r²SCAN predicts that CsCl-type RuSi (-1.2% uniaxial deformation along [111]) has a lowest zone-center optical phonon frequency (negative if imaginary) of 225.4 cm⁻¹.